Calculated properties

Cd2Sn2HgTe5 in P-1, P-1 order with 56% unlike pairs by PET-OMAD-S (machine-learned potential) -> Hill-averaged shear modulus G$_{H}$ 19.13 GPa, Young's modulus E in the Hill approximation 50.94 GPa, largest normal-mode wavenumber at the simulation cell's Brillouin-zone center 129.4 1/cm, ΔE vs. C2/m order 0.250 meV per atom, Poisson's ratio (Voigt–Reuss–Hill average) 0.331, longitudinal wave speed c$_{L}$ in a polycrystal 3.154 km s⁻¹
Y$_{2}$TaN$_{3}$O in Immm by DFT-r2SCAN -> calculated band gap 0.58 eV
Al$_{7}$Sb$_{5}$As$_{2}$ in R3m, pressurized to 1.5 GPa by DFT-HSE06 -> cell length a 4.230 Å, cell parameter along the c axis 72.65 Å, calculated density 4.192 g/cm3, mean distance to the closest neighbouring atom 2.563 Å, shortest Sb nearest-neighbour distance 2.615 Å, longest Sb bond length in the first coordination shell 2.646 Å
Cu$_{3}$In in Pmmn by DFT-PBEsol -> average volume per atom 13.6 Å³ per atom
La2YMn4Sn4 in Immm, at 4 GPa by DFT-PBEsol (remark: not the ground state) -> average DOS within approximately ±0.4 eV of the Fermi level 1.000 states/eV per atom, DOS spin polarization near E$_{F}$ -29.16 %, maximum local spin moment 2.981 μB
PAuF$_{6}$ in Fm$\bar{3}$m by DFT-r2SCAN -> enthalpy of formation -2.12 eV/atom
MgZrTe$_{2}$ in P6$_{3}$/mmc, pressurized to 0.5 GPa by DFT-r2SCAN -> calculated band gap 0.39 eV
SrGeF in R$\bar{3}$m by PBEsol+D3 (remark: without LO-TO splitting) -> highest phonon wavenumber at q = 0 (without LO–TO splitting) 290 1/cm
ZrPtSe3Te in Cm, at 1.5 GPa by r2SCAN+rVV10 -> cell length a 13.95 Å, cell length b 3.728 Å, cell parameter along the c axis 6.252 Å, calculated density 7.382 g/cm3, mean distance to the closest neighbouring atom 2.579 Å
MgScCuZn in P$\bar{4}$3m by DFT-HSE06 -> calculated band gap 0.00 eV
Sr$_{2}$LuInTe$_{4}$ in P2/m, using the Sr$_{2}$LaInTe$_{4}$ cell parameters by DFT-PBEsol -> calculated band gap 0.00 eV
Mo$_{2}$Rh$_{3}$Co$_{3}$ in Amm2 by DFT-r2SCAN -> magnetic moment per atom 0.36 Bohr magnetons per atom
Sb$_{6}$S$_{2}$Se$_{2}$Te$_{5}$ in C2/m by rev-vdW-DF2 -> enthalpy of formation -0.20 eV/atom
AgBC4PN3 in R3m, +2.4% uniaxial strain along [11-20] by PBEsol+D3 -> calculated minimum vertical band gap 4.011 eV
TaV2Ni6Zn3 in Cmmm by DFT-HSE06 -> average volume per atom 12.1 Å³ per atom
Ni$_{3}$Pd$_{3}$Sn$_{2}$ in P2$_{1}$/m by DFT-PBEsol -> average DOS within approximately ±0.4 eV of the Fermi level 0.687 states/eV per atom
Mo$_{3}$Ru$_{2}$Ni in P$\bar{6}$m2 by DFT-r2SCAN -> average DOS within approximately ±0.2 eV of the Fermi level 0.826 states/eV per atom, Hill-averaged shear modulus G$_{H}$ 103.4 GPa, Young's modulus E in the Hill approximation 275.8 GPa, C$_{11}$ 409.6 GPa, C$_{12}$ 244.1 GPa, C$_{13}$ 171.6 GPa
ordered AlP$_{0.25}$As$_{0.25}$Sb$_{0.5}$ in I$\bar{4}$2m by PET-OMat-S (machine-learned potential) -> lowest ω$_{opt}$(Γ) (< 0 if imaginary) 61.91 1/cm
cubic perovskite BaVO$_{3}$ by LDA (VWN) -> magnetic moment per atom 0.05 Bohr magnetons per atom
Ca$_{2}$SF$_{2}$ in P$\bar{3}$m1 by DFT (LDA) -> average volume per atom 16.1 Å³ per atom
orthorhombic Ti$_{3}$Sn, biaxially strained by -4.5% in the (001) plane by PET-MAD-S 1.6 (machine-learned potential) -> average volume per atom 16.8 Å³ per atom
Zr$_{2}$Fe$_{2}$GeSb in I$\bar{4}$2d by DFT-HSE06 -> calculated band gap 0.00 eV
SrCoF$_{6}$ in R$\bar{3}$m by PET-OMat-S (machine-learned potential) -> Hill-averaged shear modulus G$_{H}$ 15.48 GPa, Young's modulus E in the Hill approximation 42.13 GPa, C$_{11}$ 58.88 GPa, C$_{12}$ 43.85 GPa, C$_{13}$ 34.09 GPa, C$_{33}$ 127.3 GPa
NbIrNiAl in P4$_{2}$/mmc by DFT-PBEsol -> enthalpy of formation -0.48 eV/atom
CmPd$_{3}$ in Pm$\bar{3}$m, -1.5% uniaxial deformation along [110] by DFT-PBEsol -> calculated density 13.83 g/cm3, mean distance to the closest neighbouring atom 2.848 Å, shortest Pd nearest-neighbour distance 2.848 Å, longest Pd bond length in the first coordination shell 2.896 Å, mean strain normal to the load axis 0.478 %
RbLi2YCl6 in R-3 by SevenNet-l3i5 (machine-learned potential) -> B$_{0}$ 14 GPa
W$_{4}$Mo$_{3}$ in R$\bar{3}$m by DFT-HSE06 -> C$_{33}$ 503.4 GPa, C$_{44}$ 179.6 GPa, Poisson's ratio (Voigt–Reuss–Hill average) 0.279, longitudinal wave speed c$_{L}$ in a polycrystal 5.845 km s⁻¹, shear sound speed (polycrystalline) 3.234 km s⁻¹, Debye temperature from elastic constants 428.8 K
ordered Mg$_{0.4}$Cd$_{0.4}$Zn$_{0.2}$Te in Imm2 by DFT-r2SCAN -> enthalpy of formation -0.75 eV/atom
TaNb7 in I4/mmm by PET-MAD-S 1.6 (machine-learned potential) -> C$_{44}$ 9.18 GPa, Poisson's ratio (Voigt–Reuss–Hill average) 0.441, longitudinal wave speed c$_{L}$ in a polycrystal 3.654 km s⁻¹, shear sound speed (polycrystalline) 1.190 km s⁻¹, Debye temperature from elastic constants 153.3 K
Pb$_{4}$ZnS$_{2}$Se$_{3}$ in R$\bar{3}$m by AM05+U -> average volume per atom 25.2 Å³ per atom
Cu$_{3}$W$_{13}$ in Amm2 by HISS -> calculated band gap 0.00 eV
Zr$_{6}$RuSe in P$\bar{1}$ by DFT-HSE06 -> average DOS within approximately ±0.2 eV of the Fermi level 0.434 states/eV per atom